compound & symmetry & system & method & remark & result \\
\hline
bixbyite yttria & - & pair made of a Si substitutional on Y and a Ge substitutional on Y, charge +2, C1 symmetry, local vibrational mode: the highest of 4 found about its light atoms, mainly a stretch of O-Si & HSE06 at r2SCAN's lattice & its lab check passed, but had no case like this & harmonic vibrational frequency 836 cm⁻¹ \\
amorphous InGaZnO$_4$ with a surface OH density of 6.9 nm⁻² & - & band of the O-H stretch of hydrogen-bonded OH bonded to Ga and In (one mode per cell) at the reacting site before the step O-H* + O-SiH2(NHtBu)* → (O)2SiH2* + tBuNH2 (earlier: SiH2(NHtBu)2 binds at O-H and loses NHtBu as tBuNH2), 1.2 nm² supercell & r2SCAN+rVV10 & such values missed their lab check in r2SCAN+rVV10; one small patch, and a learned potential made the glass & harmonic frequency 3205 cm⁻¹; harmonic wavenumber with deuterium substituted for hydrogen 2339 cm⁻¹ \\
HfZrO4 & Pc & C on O's site next to La on Hf's site, polar orthorhombic phase, Hf and Zr in alternate (001) planes, charge -1, at a 4-fold site of O, C1 symmetry, local vibrational mode: the only one, an asymmetric Zr-C-Hf stretch & HSE06 at r2SCAN's lattice & its lab check passed, but had no case like this & harmonic vibrational frequency 871 cm⁻¹ \\
β-Si$_3$N$_4$(10-10) covered with NH$_2$ (4.5 nm⁻²) and NH (4.5 nm⁻²) & - & band of the rock of CH3 bonded to Si (mixed with the antisymmetric Si-C stretch of CH3 bonded to Si; the 2nd highest in wavenumber of 3 such; 2 modes per cell) at the reacting site after the step N-H* + SiMe3(NMe2) → N-SiMe3* + HNMe2, 1.3 nm² supercell & HSE06-D3(BJ) & such values missed their lab check in r2SCAN+rVV10; the product may have lower forms & intensity-weighted band center in the harmonic approximation 782 cm⁻¹ \\
otherwise hydrogen-terminated Si(110) surface & - & band of the Si-H stretch of SiH bonded to Ge and two Si (one mode per cell) beside the reacting site before the step Si2H6(g) → Si2H5* + H* (at two bonded surface atoms (bare Ge and bare Ge)), 1.3 nm² supercell & DFT (PBEsol) & - & harmonic frequency 2061 cm⁻¹ \\
hydroxylated α-Al2O3(0001), with 15.3 bridging OH per nm² & - & band of the symmetric Hf-O stretch of O bonded to C and Hf (mixed with the motion of the slab's own bonds; one mode per cell) at the reacting site after the step O-H* + Hf(OMe)4 → O-Hf(OMe)3* + MeOH, 1.4 nm² cell & r2SCAN+rVV10 & such values missed their lab check in r2SCAN+rVV10; the product may have lower forms; less sure, as it couples to atoms that were held & harmonic frequency 466 cm⁻¹; harmonic wavenumber with deuterium substituted for hydrogen 451 cm⁻¹ \\
Ru(0001), with a quarter layer of O in hcp hollows (2×2) & - & band of the C-C stretch of CH bonded to two C and two Ru (mixed with the bend of CH bonded to two C and two Ru; C-C stretch of CH bonded to two C and Ru; one mode per cell) at the reacting site after the step RuCp2 → C10H9Ru* + H* (RuCp2 dissociates at a C-H bond of a ring), 1.0 nm² cell & DFT (PBEsol) & such values missed their lab check in r2SCAN+rVV10; the product may have lower forms & harmonic frequency 941 cm⁻¹ \\
bare Ir(111) & - & band of the antisymmetric deformation of CH3 bonded to N (mixed with the umbrella of CH3 bonded to N; the lower in wavenumber of 2 such; one mode per cell) at the reacting site after the step Hf(NMe2)4 → Hf(NMe2)3* + NMe2*, 1.0 nm² cell & rev-vdW-DF2 & such values missed their lab check in r2SCAN+rVV10; the product may have lower forms & harmonic frequency 1350 cm⁻¹ \\
hydroxylated monoclinic HfO$_2$(-111) with terminal and bridging OH densities of 2.3 and 2.3 nm⁻² respectively & - & band of the symmetric C-H stretch of CH3 bonded to C (one mode per cell) at the reacting site after the step O-H* + AlEt3 → O-AlEt2* + C2H6, 1.3 nm² supercell & r2SCAN+rVV10 & such values missed their lab check in r2SCAN+rVV10; the product may have lower forms & harmonic frequency 2969 cm⁻¹; band position with Morse anharmonic correction 2836 cm⁻¹; harmonic wavenumber with deuterium substituted for hydrogen 2135 cm⁻¹ \\
α-cristobalite SiO2(101) with 4.9 single silanols per nm² & - & loss peak (mostly the rock of CH3 bonded to N; the lower in wavenumber of 2 such) in the infrared difference spectrum (after less before, reacting groups only, field normal to the surface, 20 cm-1 line width) of the step O-Hf(C5H5)(NMe2)(OH)* + H2O → O-Hf(C5H5)(OH)2* + HNMe2 (earlier: HfCp(NMe2)3 binds at O-H and loses NMe2 as HNMe2, then H2O replaces the grafted group's NMe2 with OH, releasing HNMe2), 1.6 nm² cell & r2SCAN+rVV10 & such values missed their lab check in r2SCAN+rVV10; the product may have lower forms & harmonic frequency 1156 cm⁻¹ \\
wurtzite gallium nitride & - & pair made of Li in an interstitial position and a Fe substitutional on Ga, charge 0, Cs symmetry, local vibrational mode: the highest of 6 & PBEsol at r2SCAN's lattice & - & harmonic vibrational frequency 773 cm⁻¹ \\
zinc-blende gallium arsenide & - & pair made of antisite Ga on the As sublattice and a Be substitutional on Ga, charge -1, C3v symmetry, local vibrational mode: the highest of 2, 2-fold degenerate & PBEsol at r2SCAN's lattice & - & vibrational wavenumber in the harmonic approximation using a cell with 64 sites and a single k point 539 cm⁻¹ \\